Computed values

At the r2SCAN level, Hf$_{2}$CoB$_{2}$ [Cmmm, no. 65] shows a density of states at the Fermi level of 0.36 per eV per atom. At the r²SCAN+U+rVV10 level, Cs$_{3}$Cu$_{2}$MnCl$_{9}$ [P-3m1, no. 164] shows a density of states at the Fermi level of 0.16 per eV per atom. At the r2SCAN level, SrCaGa2 [Cmcm] shows a density of states at the Fermi level of 0.92 per eV per atom. At the r2SCAN level, NbMn$_{4}$Pt$_{15}$ [P4/mmm, no. 123] shows a density of states at the Fermi level of 0.65 per eV per atom. At the r2SCAN level, Ag$_{2}$CuGaS$_{4}$ [I-4, no. 82] shows a density of states at the Fermi level of 0.81 per eV per atom. At the r2SCAN level, BaAg$_{2}$Zn$_{3}$ [P6/mmm, no. 191] shows a density of states at the Fermi level of 0.48 per eV per atom. According to r2SCAN, Gd$_{3}$N$_{2}$S [P-3m1, no. 164] has a density of states at the Fermi level of 0.19 per eV per atom. At the r2SCAN level, Y2NiIr4Si3 [P-4m2] shows a density of states at the Fermi level of 0.47 per eV per atom. According to r2SCAN, TmMgIn [P-62m, no. 189] has a density of states at the Fermi level of 0.13 per eV per atom. At the r²SCAN+rVV10 level, Y$_{5}$Sn$_{2}$Sb$_{2}$ [Cmce, no. 64] shows a density of states at the Fermi level of 0.58 per eV per atom. According to r2SCAN, YbO (ytterbium monoxide) [Fm-3m, no. 225] has a density of states at the Fermi level of 0.51 per eV per atom. At the r2SCAN level, Fe$_{6}$CoGe [P4/mmm, no. 123] shows a density of states at the Fermi level of 0.56 per eV per atom. At the r2SCAN level, Y2Cu4Ga3Si [P-4m2] shows a density of states at the Fermi level of 0.40 per eV per atom. According to r2SCAN, La$_{12}$Fe$_{6}$Ge [Im-3, no. 204] has a density of states at the Fermi level of 1.00 per eV per atom. According to r2SCAN, Sc$_{2}$NiSi$_{3}$ [Fmmm, no. 69] has a density of states at the Fermi level of 0.46 per eV per atom. According to r2SCAN, La$_{3}$Ir$_{2}$Zn$_{4}$ [C2/m, no. 12] has a density of states at the Fermi level of 0.63 per eV per atom. According to r2SCAN, TiW [P2$_{1}$/m, no. 11] has a density of states at the Fermi level of 1.30 per eV per atom. According to r²SCAN+rVV10, Ba2ZnSnN [P21/m] has a density of states at the Fermi level of 0.32 per eV per atom. At the r2SCAN level, cubic Laves phase LuCo$_{2}$ shows a density of states at the Fermi level of 1.10 per eV per atom. According to r2SCAN, CuMn$_{3}$Sn$_{2}$S$_{8}$ [R3m, no. 160] has a density of states at the Fermi level of 0.34 per eV per atom. At the r2SCAN level, CuAu$_{6}$Zn$_{2}$ [P4$_{2}$/mnm, no. 136] shows a density of states at the Fermi level of 0.27 per eV per atom. According to r2SCAN, BaLaRh$_{2}$In$_{4}$ [Amm2, no. 38] has a density of states at the Fermi level of 0.37 per eV per atom. At the r2SCAN level, Ir$_{2}$ZnIn [P4/mmm, no. 123] shows a density of states at the Fermi level of 0.24 per eV per atom. According to r2SCAN, LiYbCu$_{2}$P$_{2}$ [P-3m1, no. 164] has a density of states at the Fermi level of 0.69 per eV per atom.